Task: estimate the optPBE-vdW result for the Co2Hf3Rh (100) surface [Cmmm] (slab thickness = 9.0 Å).
Answer: work function Φ 4.0 eV

Task: estimate the DFT (PBEsol) result for the In5Pt (100) surface [P2_1/m] (slab thickness = 4.2 Å).
Answer: work function Φ 3.8 eV

Q: What does HSE06 hybrid DFT give for the AgCo (11-20) surface [P3m1] (slab thickness = 5.4 Å) (remark: doubtful: the cells may be in different spin or electronic states, so their differences needn't come from the stated change)?
A: The work function Φ is 4.1 eV.

Task: estimate the DFT (PBEsol) result for the (100) surface of Ca6Zn5Sn [Immm] (7.7 Å film).
Answer: work function Φ 3.2 eV

Task: estimate the HSE06 hybrid DFT result for the Nb6Ta2Ti (001) surface [C2/m] (slab thickness = 5.0 Å).
Answer: work function Φ 3.7 eV

Task: estimate the HSE06 hybrid DFT result for the AuHfPd2 (110) surface [P4/mmm] (slab thickness = 12.1 Å).
Answer: work function Φ 4.6 eV

Task: estimate the r2SCAN meta-GGA result for the SbSrY (001) surface [I4/mmm] (slab thickness = 8.6 Å).
Answer: work function Φ 2.0 eV

Q: What does DFT (PBEsol) give for the CoNiRu2 (11-20) surface [R-3m] (slab thickness = 5.2 Å)?
A: The work function Φ is 4.6 eV.